Relaxed structures from a DFT study of Mg on Hf's site next to a vacancy of O in HfZrO4 (Pc)

They can include metastable forms and reference structures, such as a clean host or a free molecule. Learned potentials proposed many of the starting structures, and made any amorphous part.

A periodic cell (Hf23MgO95Zr24), relaxed in HSE06:
143
Lattice="-5.2703 -10.0914 5.0721 -5.2277 5.0457 -10.1443 5.2845 -5.0457 -10.1443" pbc="T T T"
Zr -0.032 -1.093 -17.909
O -1.372 -4.853 -16.517
O -1.359 -0.159 -16.454
O -3.19 -2.829 -15.953
Hf -2.368 -6.169 -15.224
Hf -2.602 -1.111 -15.099
Mg 0.376 -4.072 -15.031
O -3.785 -5.214 -13.954
O -1.212 0.194 -13.951
O -1.163 -4.89 -13.938
O -3.852 -0.131 -13.892
O -4.461 -2.813 -13.465
O -1.838 -2.202 -13.508
O -4.514 -7.907 -13.426
O -1.886 -7.23 -13.413
O 0.755 -2.867 -13.312
Zr -2.733 -8.877 -12.662
Zr -5.376 -6.236 -12.679
Zr -0.117 -6.207 -12.679
Zr -2.707 -3.886 -12.703
Zr 2.481 -3.855 -12.656
Zr -0.116 -1.214 -12.667
Zr -2.749 1.226 -12.639
O -4.058 -10.259 -11.431
O -1.415 -9.931 -11.399
O -4.004 -5.236 -11.407
O -1.377 -4.859 -11.39
O 3.87 -4.859 -11.388
O -4.02 -0.182 -11.388
O -1.394 0.182 -11.395
O 1.238 -5.234 -11.345
O -3.332 -7.902 -10.856
O -5.994 -7.331 -10.924
O -0.709 -7.249 -10.867
O -3.314 -2.843 -10.899
O -5.964 -2.211 -10.885
O -0.698 -2.187 -10.852
O -3.329 2.208 -10.873
O 1.949 -2.859 -10.814
Hf -2.472 -11.315 -10.151
Hf -5.06 -8.937 -10.119
Hf 0.187 -8.918 -10.138
Hf -2.419 -6.222 -10.135
Hf 2.818 -6.22 -10.125
Hf -5.031 -3.861 -10.136
Hf 0.208 -3.858 -10.115
Hf -2.437 -1.164 -10.124
Hf -5.067 1.175 -10.146
O -3.828 -10.285 -8.886
O -1.193 -9.904 -8.876
O -3.797 -5.22 -8.873
O -6.416 -4.874 -8.888
O -1.167 -4.87 -8.867
O 4.09 -4.808 -8.88
O -3.812 -0.141 -8.865
O -6.436 0.182 -8.895
O -1.175 0.173 -8.874
O 1.475 -5.223 -8.821
O -1.905 -12.276 -8.358
O -4.538 -7.917 -8.351
O -7.152 -2.177 -8.351
O -4.549 2.207 -8.371
O 0.73 -7.903 -8.34
O -7.156 -7.207 -8.332
O -1.91 -7.222 -8.323
O 3.41 -7.214 -8.302
O 0.743 -2.875 -8.293
O -4.522 -2.847 -8.343
O -1.898 -2.183 -8.336
Zr -0.142 -11.257 -7.618
Zr -2.768 -8.917 -7.606
Zr 2.515 -8.919 -7.624
Zr -5.383 -6.219 -7.602
Zr -0.14 -6.23 -7.595
Zr -2.771 -3.854 -7.587
Zr 2.491 -3.857 -7.558
Zr -8.011 -3.842 -7.604
Zr -0.149 -1.164 -7.607
Zr -5.373 -1.136 -7.564
Zr -2.831 1.2 -7.529
O -4.02 -10.278 -6.33
O 1.231 -10.239 -6.341
O -1.396 -9.895 -6.333
O -9.273 -5.21 -6.336
O -4.031 -5.237 -6.328
O 1.176 -5.199 -6.285
O -6.644 -4.859 -6.337
O -1.415 -4.866 -6.322
O -3.945 -0.264 -6.321
O -1.383 0.21 -6.319
O -0.71 -12.257 -5.811
O -3.335 -7.904 -5.8
O -5.967 -7.245 -5.803
O -0.679 -7.233 -5.788
O -3.315 -2.893 -5.759
O 1.942 -2.898 -5.75
O -8.585 -2.822 -5.812
O -5.953 -2.19 -5.793
O -0.708 -2.171 -5.805
O -3.55 2.271 -5.842
Hf 0.204 -13.911 -5.109
Hf -2.441 -11.258 -5.064
Hf -5.076 -8.925 -5.063
Hf 0.201 -8.917 -5.071
Hf -7.676 -6.22 -5.075
Hf -2.449 -6.225 -5.066
Hf -5.066 -3.867 -5.058
Hf -2.455 -1.164 -5.062
Hf 0.128 -3.829 -5.044
O -3.815 -10.268 -3.8
O -1.169 -9.907 -3.808
O -9.07 -5.2 -3.832
O -3.827 -5.245 -3.801
O -6.451 -4.872 -3.804
O -1.209 -4.878 -3.795
O -1.187 0.174 -3.796
O -3.776 -0.246 -3.719
O -1.928 -12.266 -3.255
O -4.551 -7.92 -3.263
O -7.195 -7.225 -3.266
O -1.913 -7.243 -3.269
O 0.708 -2.839 -3.255
O -1.898 -2.21 -3.258
O -4.56 -2.886 -3.245
Zr -2.782 -8.913 -2.52
Zr -5.43 -6.241 -2.526
Zr -0.177 -6.237 -2.509
Zr -2.799 -3.863 -2.53
Zr -0.162 -1.166 -2.515
O -4.029 -10.295 -1.253
O -1.403 -9.933 -1.258
O -4.064 -5.234 -1.254
O -1.424 -4.868 -1.258
O -3.367 -7.901 -0.732
O -6.034 -7.269 -0.732
O -3.345 -2.859 -0.703
O -0.72 -2.168 -0.695
Hf -2.457 -11.264 0.011
Hf -5.088 -8.928 0.01
Hf -2.463 -6.227 0.011
O -3.822 -10.258 1.266
O -3.844 -5.233 1.263
O -4.566 -7.905 1.805

A periodic cell (Hf23MgO95Zr24, charge -1, net moment 1 μB), relaxed in HSE06:
143
Lattice="-5.2703 -10.0914 5.0721 -5.2277 5.0457 -10.1443 5.2845 -5.0457 -10.1443" pbc="T T T"
Zr -0.088 -1.153 -17.809
O -1.409 -4.916 -16.532
O -1.385 0.068 -16.475
O -3.233 -2.848 -15.928
Hf -2.384 -6.189 -15.217
Hf -2.493 -1.136 -15.167
Mg 0.335 -3.969 -15.062
O -3.799 -5.229 -13.953
O -1.18 -4.876 -13.952
O -1.186 0.194 -13.953
O -3.811 -0.163 -13.933
O -4.523 -7.913 -13.409
O -1.888 -7.234 -13.406
O -4.497 -2.853 -13.428
O -1.884 -2.173 -13.439
O 0.756 -2.868 -13.298
Zr -2.743 -8.896 -12.665
Zr -5.374 -6.229 -12.674
Zr -0.121 -6.196 -12.701
Zr -2.717 -3.882 -12.705
Zr 2.48 -3.863 -12.67
Zr -0.12 -1.211 -12.681
Zr -2.748 1.198 -12.662
O -4.046 -10.263 -11.408
O -1.405 -9.924 -11.398
O -3.999 -5.232 -11.405
O 1.244 -5.238 -11.369
O -1.372 -4.856 -11.399
O 3.876 -4.861 -11.399
O -4.011 -0.186 -11.407
O -1.388 0.188 -11.398
O -3.325 -7.901 -10.857
O -5.962 -7.268 -10.882
O -0.698 -7.24 -10.863
O -3.31 -2.853 -10.873
O -5.951 -2.199 -10.88
O -3.323 2.198 -10.878
O 1.957 -2.873 -10.808
O -0.691 -2.182 -10.846
Hf -2.46 -11.305 -10.147
Hf -5.06 -8.928 -10.131
Hf 0.193 -8.913 -10.134
Hf -2.418 -6.22 -10.141
Hf 2.824 -6.214 -10.136
Hf -5.036 -3.86 -10.134
Hf 0.206 -3.862 -10.13
Hf -2.43 -1.168 -10.131
Hf -5.059 1.172 -10.15
O -3.815 -10.276 -8.881
O -1.183 -9.903 -8.87
O -3.8 -5.225 -8.873
O -6.421 -4.874 -8.881
O -1.175 -4.866 -8.874
O 4.077 -4.835 -8.882
O -3.815 -0.16 -8.882
O -6.435 0.186 -8.897
O -1.174 0.171 -8.875
O 1.457 -5.226 -8.85
O -7.156 -2.188 -8.357
O -4.552 2.189 -8.37
O -1.903 -12.272 -8.345
O -4.539 -7.919 -8.337
O 0.72 -7.91 -8.33
O -7.162 -7.216 -8.333
O -1.913 -7.221 -8.327
O 3.365 -7.206 -8.309
O -4.532 -2.861 -8.329
O 0.721 -2.872 -8.309
O -1.91 -2.177 -8.328
Zr -0.14 -11.265 -7.609
Zr -2.768 -8.917 -7.604
Zr 2.517 -8.917 -7.6
Zr -5.39 -6.226 -7.6
Zr -0.14 -6.229 -7.603
Zr -2.774 -3.855 -7.591
Zr 2.489 -3.861 -7.588
Zr -8.014 -3.849 -7.598
Zr -0.148 -1.172 -7.601
Zr -5.38 -1.14 -7.563
Zr -2.827 1.191 -7.541
O -4.021 -10.283 -6.329
O 1.214 -10.249 -6.333
O -1.401 -9.903 -6.329
O -9.279 -5.226 -6.33
O -4.028 -5.241 -6.327
O 1.203 -5.216 -6.312
O -6.651 -4.869 -6.331
O -1.405 -4.867 -6.33
O -3.959 -0.258 -6.336
O -1.378 0.206 -6.323
O -0.704 -12.269 -5.794
O -3.332 -7.907 -5.793
O -5.962 -7.243 -5.795
O -0.688 -7.234 -5.79
O -3.315 -2.893 -5.76
O 1.933 -2.873 -5.771
O -8.589 -2.841 -5.804
O -5.956 -2.208 -5.788
O -0.709 -2.178 -5.798
O -3.436 2.241 -5.834
Hf 0.197 -13.944 -5.084
Hf -2.441 -11.266 -5.063
Hf -5.076 -8.929 -5.066
Hf 0.191 -8.918 -5.068
Hf -7.69 -6.227 -5.063
Hf -2.445 -6.223 -5.069
Hf -5.066 -3.873 -5.056
Hf 0.158 -3.848 -5.062
Hf -2.465 -1.156 -5.07
O -3.817 -10.271 -3.8
O -1.183 -9.908 -3.806
O -9.066 -5.211 -3.81
O -3.818 -5.241 -3.798
O -6.444 -4.876 -3.8
O -1.194 -4.876 -3.805
O -1.19 0.174 -3.803
O -3.794 -0.227 -3.748
O -4.55 -7.921 -3.262
O -7.184 -7.23 -3.262
O -1.917 -7.235 -3.269
O 0.706 -2.86 -3.261
O -1.909 -2.197 -3.256
O -1.926 -12.258 -3.246
O -4.558 -2.882 -3.247
Zr -2.781 -8.911 -2.525
Zr -5.422 -6.241 -2.522
Zr -0.16 -6.237 -2.525
Zr -2.792 -3.859 -2.528
Zr -0.161 -1.177 -2.524
O -4.028 -10.286 -1.255
O -1.402 -9.914 -1.258
O -4.054 -5.23 -1.253
O -1.416 -4.869 -1.266
O -3.355 -7.901 -0.73
O -5.995 -7.248 -0.717
O -3.341 -2.862 -0.702
O -0.725 -2.182 -0.712
Hf -2.452 -11.263 0.007
Hf -5.085 -8.924 0.008
Hf -2.456 -6.222 0.01
O -3.826 -10.265 1.269
O -3.835 -5.232 1.27
O -4.565 -7.912 1.809

A periodic cell (Hf23MgO95Zr24, charge -2), relaxed in HSE06:
143
Lattice="-5.2703 -10.0914 5.0721 -5.2277 5.0457 -10.1443 5.2845 -5.0457 -10.1443" pbc="T T T"
Zr -0.132 -1.24 -17.681
O -1.375 0.2 -16.459
O -0.722 -2.226 -15.982
Hf -2.423 -6.184 -15.277
Hf -2.377 -1.219 -15.216
Mg 0.3 -3.767 -15.084
O -1.214 -4.844 -14.063
O -3.833 -5.237 -13.958
O -3.796 -0.184 -13.957
O -1.159 0.175 -13.948
O -4.53 -7.91 -13.4
O -1.884 -7.219 -13.397
O -4.524 -2.87 -13.412
O -1.903 -2.155 -13.374
O 0.761 -2.85 -13.267
Zr -0.138 -6.164 -12.764
Zr -2.746 -8.888 -12.676
Zr -5.374 -6.22 -12.676
Zr -2.737 -3.883 -12.733
Zr 2.482 -3.867 -12.673
Zr -0.117 -1.195 -12.658
Zr -2.752 1.167 -12.688
O -1.364 -4.844 -11.451
O -4.021 -10.249 -11.4
O -1.386 -9.905 -11.403
O -3.994 -5.224 -11.411
O 1.244 -5.24 -11.398
O 3.884 -4.863 -11.395
O -4.008 -0.187 -11.415
O -1.386 0.197 -11.392
O -3.321 -7.891 -10.854
O -5.941 -7.227 -10.858
O -0.685 -7.22 -10.868
O -3.306 -2.86 -10.857
O -5.938 -2.19 -10.879
O -3.323 2.19 -10.886
O 1.967 -2.881 -10.798
O -0.676 -2.167 -10.818
Hf -2.409 -6.212 -10.164
Hf -2.439 -11.274 -10.148
Hf -5.058 -8.916 -10.138
Hf 0.198 -8.896 -10.137
Hf 2.838 -6.223 -10.131
Hf -5.04 -3.857 -10.129
Hf 0.211 -3.871 -10.149
Hf -2.431 -1.171 -10.13
Hf -5.045 1.171 -10.139
O -3.801 -10.267 -8.874
O -1.172 -9.9 -8.869
O -3.8 -5.238 -8.88
O 1.446 -5.23 -8.876
O -6.426 -4.893 -8.881
O -1.179 -4.862 -8.896
O 4.08 -4.875 -8.859
O -3.807 -0.16 -8.895
O -1.168 0.171 -8.866
O -6.425 0.214 -8.795
O -7.154 -2.232 -8.395
O -4.519 2.209 -8.391
O -1.897 -12.267 -8.336
O -4.541 -7.921 -8.321
O 0.697 -7.929 -8.313
O -7.164 -7.233 -8.339
O -1.918 -7.216 -8.339
O 3.336 -7.23 -8.345
O -4.554 -2.896 -8.314
O 0.71 -2.881 -8.314
O -1.924 -2.172 -8.319
Zr -0.143 -11.277 -7.609
Zr 2.53 -8.967 -7.589
Zr -2.763 -8.908 -7.605
Zr -5.394 -6.231 -7.6
Zr -0.134 -6.234 -7.614
Zr -8.023 -3.86 -7.603
Zr -2.784 -3.859 -7.604
Zr 2.493 -3.874 -7.603
Zr -0.15 -1.19 -7.592
Zr -2.817 1.196 -7.554
Zr -5.396 -1.149 -7.522
O -4.014 -10.276 -6.32
O 1.225 -10.279 -6.33
O -1.395 -9.907 -6.33
O -9.285 -5.247 -6.333
O -4.026 -5.231 -6.327
O 1.236 -5.245 -6.336
O -6.651 -4.858 -6.327
O -1.398 -4.861 -6.336
O -4.034 -0.183 -6.337
O -1.395 0.194 -6.323
O -0.697 -12.276 -5.782
O 1.94 -7.953 -5.758
O -3.33 -7.901 -5.789
O -5.958 -7.235 -5.791
O -0.704 -7.23 -5.792
O -8.594 -2.869 -5.809
O -3.34 -2.858 -5.788
O 1.921 -2.857 -5.792
O -5.968 -2.16 -5.755
O -0.716 -2.186 -5.786
O -3.317 2.246 -5.836
Hf 0.193 -13.977 -5.058
Hf -2.435 -11.27 -5.059
Hf -5.078 -8.923 -5.06
Hf 0.183 -8.919 -5.076
Hf -7.702 -6.227 -5.057
Hf -2.442 -6.216 -5.069
Hf -5.07 -3.861 -5.057
Hf 0.188 -3.872 -5.077
Hf -2.489 -1.139 -5.071
O -3.82 -10.274 -3.798
O -1.205 -9.904 -3.802
O -9.049 -5.199 -3.811
O -3.815 -5.219 -3.803
O -6.435 -4.866 -3.802
O -1.192 -4.863 -3.8
O -3.808 -0.193 -3.77
O -1.194 0.181 -3.805
O -4.543 -7.911 -3.266
O -7.165 -7.228 -3.269
O -1.922 -7.22 -3.266
O -4.546 -2.861 -3.261
O 0.707 -2.87 -3.275
O -1.925 -2.18 -3.263
O -1.925 -12.26 -3.242
Zr -2.781 -8.91 -2.533
Zr -5.411 -6.227 -2.524
Zr -0.146 -6.229 -2.538
Zr -2.785 -3.849 -2.517
Zr -0.162 -1.188 -2.535
O -4.037 -10.273 -1.259
O -1.408 -9.902 -1.258
O -4.043 -5.221 -1.258
O -1.407 -4.865 -1.232
O -3.349 -7.895 -0.734
O -5.954 -7.224 -0.713
O -3.341 -2.864 -0.704
O -0.727 -2.202 -0.74
Hf -2.449 -11.267 0.004
Hf -5.091 -8.919 0.003
Hf -2.451 -6.238 0.015
O -3.832 -10.271 1.263
O -3.828 -5.242 1.268
O -4.567 -7.918 1.804

A periodic cell (Hf23MgO95Zr24), relaxed in DD-r2SCAN (20.5% exact exchange):
143
Lattice="-5.2573 -10.0683 5.0593 -5.2122 5.0342 -10.1186 5.2723 -5.0342 -10.1186" pbc="T T T"
Zr -0.024 -1.099 -17.859
O -1.352 -4.836 -16.47
O -1.34 -0.155 -16.405
O -3.177 -2.828 -15.899
Hf -2.358 -6.155 -15.184
Hf -2.589 -1.109 -15.061
Mg 0.37 -4.068 -15
O -3.78 -5.213 -13.921
O -1.163 -4.873 -13.905
O -3.845 -0.141 -13.861
O -1.212 0.2 -13.916
O -1.837 -2.188 -13.461
O -4.505 -7.901 -13.38
O -1.885 -7.203 -13.368
O -4.453 -2.821 -13.42
O 0.746 -2.875 -13.269
Zr -2.697 -3.882 -12.67
Zr -2.72 -8.861 -12.63
Zr -5.357 -6.222 -12.648
Zr -0.112 -6.192 -12.647
Zr 2.478 -3.851 -12.626
Zr -0.111 -1.212 -12.632
Zr -2.737 1.218 -12.608
O -4.033 -10.239 -11.402
O -1.397 -9.906 -11.368
O -3.982 -5.23 -11.377
O -1.361 -4.846 -11.359
O 3.872 -4.844 -11.357
O -3.998 -0.188 -11.36
O -1.378 0.182 -11.364
O 1.248 -5.228 -11.317
O -5.973 -7.313 -10.886
O -3.3 -2.842 -10.857
O -3.317 -7.889 -10.814
O -0.7 -7.231 -10.826
O 1.95 -2.858 -10.776
O -5.942 -2.204 -10.844
O -0.688 -2.18 -10.808
O -3.312 2.197 -10.833
Hf -2.464 -11.289 -10.126
Hf -5.044 -8.922 -10.095
Hf 0.189 -8.902 -10.111
Hf -2.41 -6.207 -10.109
Hf 2.815 -6.205 -10.098
Hf -5.016 -3.857 -10.11
Hf 0.212 -3.854 -10.089
Hf -2.428 -1.161 -10.098
Hf -5.05 1.168 -10.122
O -3.823 -10.272 -8.866
O -1.195 -9.877 -8.856
O -3.791 -5.217 -8.853
O -6.404 -4.857 -8.866
O 4.077 -4.796 -8.855
O -6.423 0.186 -8.875
O -1.179 0.181 -8.851
O 1.468 -5.219 -8.802
O -1.168 -4.853 -8.845
O -3.806 -0.152 -8.846
O -1.905 -12.239 -8.327
O -4.532 -7.912 -8.32
O 0.723 -7.899 -8.307
O -7.142 -7.182 -8.3
O -1.91 -7.196 -8.291
O 3.396 -7.192 -8.271
O -4.515 -2.854 -8.31
O 0.738 -2.881 -8.261
O -7.138 -2.162 -8.318
O -1.898 -2.169 -8.303
O -4.54 2.187 -8.344
Zr -0.139 -11.233 -7.598
Zr -2.757 -8.9 -7.587
Zr 2.513 -8.902 -7.604
Zr -5.364 -6.206 -7.582
Zr -0.136 -6.216 -7.575
Zr -7.986 -3.837 -7.584
Zr -2.759 -3.849 -7.567
Zr -0.145 -1.163 -7.587
Zr 2.491 -3.853 -7.538
Zr -5.356 -1.135 -7.545
Zr -2.818 1.191 -7.514
O -3.999 -10.26 -6.312
O 1.24 -10.222 -6.323
O -1.382 -9.871 -6.315
O -9.237 -5.204 -6.319
O -4.009 -5.23 -6.311
O 1.185 -5.192 -6.27
O -1.4 -4.853 -6.304
O -6.615 -4.846 -6.319
O -3.925 -0.269 -6.306
O -1.369 0.211 -6.301
O -0.701 -12.226 -5.782
O -3.32 -7.892 -5.772
O -5.945 -7.227 -5.775
O -0.671 -7.214 -5.759
O -8.556 -2.822 -5.783
O -5.931 -2.183 -5.765
O -0.699 -2.164 -5.776
O -3.542 2.263 -5.818
O -3.299 -2.893 -5.729
O 1.943 -2.897 -5.721
Hf 0.206 -13.885 -5.094
Hf -2.433 -11.233 -5.051
Hf 0.203 -8.901 -5.059
Hf -7.654 -6.205 -5.063
Hf -2.441 -6.211 -5.053
Hf -5.061 -8.909 -5.049
Hf -5.051 -3.862 -5.044
Hf 0.131 -3.826 -5.031
Hf -2.446 -1.162 -5.047
O -3.811 -10.255 -3.792
O -1.173 -9.878 -3.8
O -9.048 -5.196 -3.825
O -3.822 -5.242 -3.793
O -6.438 -4.855 -3.796
O -1.21 -4.861 -3.787
O -1.19 0.179 -3.788
O -3.773 -0.251 -3.718
O -1.928 -12.23 -3.238
O -4.544 -7.915 -3.243
O -7.181 -7.199 -3.248
O -1.915 -7.218 -3.25
O -4.554 -2.892 -3.226
O 0.7 -2.847 -3.236
O -1.898 -2.195 -3.237
Zr -2.771 -8.897 -2.513
Zr -5.412 -6.227 -2.519
Zr -0.174 -6.225 -2.503
Zr -2.789 -3.857 -2.523
Zr -0.157 -1.164 -2.508
O -1.388 -9.908 -1.252
O -1.41 -4.855 -1.254
O -4.008 -10.277 -1.248
O -4.042 -5.228 -1.249
O -3.353 -7.889 -0.716
O -6.015 -7.252 -0.717
O -3.33 -2.858 -0.687
O -0.712 -2.16 -0.68
Hf -2.449 -11.239 0.011
Hf -5.074 -8.911 0.011
Hf -2.456 -6.212 0.011
O -3.819 -10.245 1.261
O -3.84 -5.23 1.258
O -4.56 -7.901 1.812

A periodic cell (Hf23MgO95Zr24, charge -2), relaxed in DD-r2SCAN (20.5% exact exchange):
143
Lattice="-5.2573 -10.0683 5.0593 -5.2122 5.0342 -10.1186 5.2723 -5.0342 -10.1186" pbc="T T T"
Zr -0.125 -1.235 -17.638
O -1.359 0.202 -16.419
O -0.713 -2.22 -15.931
O -3.276 -2.903 -15.847
Hf -2.415 -6.168 -15.238
Hf -2.368 -1.213 -15.178
Mg 0.305 -3.758 -15.04
O -1.213 -4.825 -14.033
O -3.827 -5.232 -13.926
O -3.792 -0.192 -13.925
O -1.162 0.182 -13.916
O -4.523 -7.904 -13.356
O -1.885 -7.19 -13.351
O -4.519 -2.876 -13.366
O -1.904 -2.139 -13.33
O 0.75 -2.858 -13.219
Zr -0.133 -6.148 -12.733
Zr -2.726 -3.875 -12.703
Zr -2.742 1.162 -12.657
Zr -2.736 -8.871 -12.644
Zr -5.357 -6.205 -12.644
Zr 2.481 -3.861 -12.641
Zr -0.114 -1.191 -12.626
O -4 -10.23 -11.37
O -1.372 -9.879 -11.374
O -3.974 -5.216 -11.382
O 1.251 -5.234 -11.369
O -1.351 -4.829 -11.422
O 3.883 -4.849 -11.367
O -3.987 -0.191 -11.386
O -1.373 0.199 -11.363
O -3.307 -7.878 -10.813
O -5.921 -7.207 -10.817
O -0.678 -7.2 -10.827
O -3.292 -2.858 -10.816
O 1.967 -2.88 -10.757
O -5.918 -2.182 -10.84
O -0.669 -2.158 -10.776
O -3.309 2.18 -10.847
Hf -2.432 -11.248 -10.122
Hf -5.044 -8.899 -10.113
Hf 0.199 -8.878 -10.11
Hf -2.402 -6.196 -10.139
Hf 2.831 -6.208 -10.106
Hf -5.027 -3.852 -10.104
Hf 0.211 -3.865 -10.125
Hf -2.424 -1.166 -10.104
Hf -5.031 1.165 -10.114
O -3.798 -10.252 -8.853
O -3.797 -5.235 -8.861
O 1.435 -5.226 -8.857
O -6.416 -4.875 -8.861
O -1.183 -4.844 -8.877
O -3.804 -0.17 -8.874
O -1.176 -9.872 -8.849
O 4.063 -4.857 -8.841
O -6.414 0.217 -8.78
O -1.174 0.179 -8.846
O -7.14 -2.218 -8.365
O -4.512 2.193 -8.362
O -1.9 -12.228 -8.303
O -4.536 -7.915 -8.289
O 0.689 -7.923 -8.28
O -7.152 -7.206 -8.308
O -1.92 -7.189 -8.308
O 3.321 -7.203 -8.313
O -4.549 -2.901 -8.284
O 0.701 -2.887 -8.282
O -1.926 -2.156 -8.287
Zr -0.141 -11.25 -7.59
Zr -2.754 -8.889 -7.586
Zr 2.526 -8.947 -7.565
Zr -5.378 -6.216 -7.582
Zr -0.132 -6.219 -7.596
Zr -7.999 -3.855 -7.584
Zr -2.774 -3.852 -7.586
Zr 2.488 -3.867 -7.585
Zr -0.148 -1.186 -7.574
Zr -5.383 -1.147 -7.504
Zr -2.808 1.189 -7.535
O -3.996 -10.257 -6.303
O 1.225 -10.257 -6.313
O -1.385 -9.882 -6.313
O -9.251 -5.239 -6.315
O -4.006 -5.224 -6.311
O 1.243 -5.239 -6.321
O -6.625 -4.845 -6.311
O -1.385 -4.847 -6.321
O -4.016 -0.187 -6.32
O -1.382 0.196 -6.306
O -0.692 -12.245 -5.754
O -3.319 -7.887 -5.761
O -5.939 -7.215 -5.763
O -0.7 -7.209 -5.765
O -8.568 -2.866 -5.783
O -3.327 -2.856 -5.761
O 1.92 -2.856 -5.765
O -0.71 -2.177 -5.759
O -3.305 2.234 -5.806
O -5.949 -2.154 -5.729
Hf 0.18 -8.901 -5.062
Hf -2.436 -6.2 -5.057
Hf 0.187 -3.866 -5.065
Hf -2.482 -1.135 -5.059
Hf 0.192 -13.948 -5.046
Hf -2.43 -11.244 -5.046
Hf -5.065 -8.905 -5.047
Hf -7.683 -6.212 -5.044
Hf -5.057 -3.855 -5.046
O -3.818 -10.259 -3.791
O -1.209 -9.875 -3.795
O -9.036 -5.197 -3.801
O -3.814 -5.215 -3.795
O -6.427 -4.847 -3.794
O -1.197 -4.845 -3.794
O -3.803 -0.196 -3.766
O -1.197 0.187 -3.798
O 0.698 -2.876 -3.257
O -1.927 -12.222 -3.223
O -4.539 -7.905 -3.247
O -7.154 -7.201 -3.249
O -1.925 -7.193 -3.249
O -4.541 -2.865 -3.243
O -1.928 -2.164 -3.244
Zr -2.773 -8.891 -2.527
Zr -5.397 -6.212 -2.518
Zr -0.145 -6.214 -2.532
Zr -2.777 -3.843 -2.512
Zr -0.16 -1.185 -2.53
O -4.018 -10.254 -1.255
O -1.396 -9.876 -1.254
O -4.023 -5.214 -1.254
O -1.395 -4.852 -1.231
O -3.338 -7.882 -0.72
O -5.936 -7.204 -0.697
O -3.329 -2.862 -0.689
O -0.722 -2.194 -0.726
Hf -2.444 -11.24 0.003
Hf -5.078 -8.901 0.003
Hf -2.445 -6.221 0.015
O -3.83 -10.256 1.258
O -3.825 -5.237 1.264
O -4.564 -7.912 1.81
